First-principles data

| crystal | space group | case | method | result |
|---|---|---|---|---|
| cubic CoRuZrSc | F-43m | on the lattice of ScZrRuIr | PBEsol | density of states within about 0.2 eV of the Fermi level 0.516 states/eV per atom; largest spin moment on one atom 0.083 μB |
| orthorhombic Al2TaHf | Cmmm | - | rev-vdW-DF2 | density of states within about 0.2 eV of the Fermi level 0.560 states/eV per atom; mean Fermi velocity 5.030 10⁵ m/s |
| HfNb2Mo3 | Cmmm | on the lattice of TaNb2Mo3 | PBEsol | density of states within about 0.2 eV of the Fermi level 0.861 states/eV per atom; Drude plasma energy (mean over directions) 7.693 eV; resistivity times mean free path, ρλ (mean over directions) 5.929 10⁻¹⁶ Ω m² |
| tetragonal ZrTa2Mg | P4mm | - | r2SCAN-L | density of states within about 0.2 eV of the Fermi level 0.987 states/eV per atom |